First-principles data

Formula & Space group & Case & Method & Remark & Result \\
\hline
Cd(CH$_{4}$N$_{2}$S)$_{2}$(SCN)$_{2}$·2H$_{2}$O & #2 & V$_{N}$ defect, site 2i at 0.31 0.15 0.08 & r2SCAN+rVV10 with HSE06 band edges & - & (0/+) thermodynamic transition level above the valence band edge 2.40 eV; (0/+) thermodynamic transition level below the conduction band edge 2.33 eV; (−/0) thermodynamic transition level above the valence band edge 2.69 eV; (−/0) thermodynamic transition level below the conduction band edge 2.04 eV; (2−/−) thermodynamic transition level above the valence band edge 3.30 eV; (2−/−) thermodynamic transition level below the conduction band edge 1.43 eV \\
hexagonal GeO$_{2}$ & - & Mg$_{Ge}$ defect & DFT (r2SCAN) & the host may rearrange around Mg_Ge(0); the host may rearrange around Mg_Ge(+1) & (0/+) thermodynamic transition level above the valence band edge 0.85 eV \\
cotunnite HfO$_{2}$ & #62 & F$_{O}$ defect, site 4c at 0.48 0.25 0.84 & DD-RSH-CAM & - & (0/+) thermodynamic transition level above the valence band edge 5.65 eV; (0/+) thermodynamic transition level below the conduction band edge 0.02 eV \\
ordered Mg$_{0.2}$Hg$_{0.8}$S & #119 & V$_{S}$ defect, site 2c at 0 0.5 0.25 & hybrid DFT (HSE06) & further charges may be stable & (+/2+) thermodynamic transition level above the valence band edge 0.94 eV; (+/2+) thermodynamic transition level below the conduction band edge 0.02 eV; (0/+) thermodynamic transition level above the valence band edge 0.96 eV; (0/+) thermodynamic transition level below the conduction band edge 0.00 eV \\
NZP-type BaZr$_{4}$(PO$_{4}$)$_{6}$ & - & Zr$_{Ba}$ defect & DD-RSH-CAM & - & (+/2+) thermodynamic transition level above the valence band edge 4.57 eV; (+/2+) thermodynamic transition level below the conduction band edge 4.47 eV; (0/+) thermodynamic transition level above the valence band edge 5.87 eV; (0/+) thermodynamic transition level below the conduction band edge 3.17 eV \\
Sr$_{3}$ZnPtO$_{6}$ (strontium zinc platinum oxide) & #167 & Zn$_{Sr}$ defect & r2SCAN with HSE06 band edges & further charges may be stable & (0/+) thermodynamic transition level above the valence band edge 0.58 eV; (0/+) thermodynamic transition level below the conduction band edge 3.81 eV \\
Na$_{6}$MgS$_{4}$ (sodium magnesium sulfide) & #186 & V$_{S}$ defect, site 2b at 1/3 2/3 0.06 & hybrid DFT (HSE06) & further charges may be stable & (+/2+) thermodynamic transition level above the valence band edge 1.92 eV; (+/2+) thermodynamic transition level below the conduction band edge 1.64 eV; (0/+) thermodynamic transition level above the valence band edge 2.54 eV; (0/+) thermodynamic transition level below the conduction band edge 1.02 eV \\
rock-salt CaO & #225 & Co$_{Ca}$ defect & hybrid DFT (HSE06) & - & (0/+) thermodynamic transition level above the valence band edge 1.31 eV; (0/+) thermodynamic transition level below the conduction band edge 4.01 eV; (−/0) thermodynamic transition level above the valence band edge 3.83 eV; (−/0) thermodynamic transition level below the conduction band edge 1.49 eV \\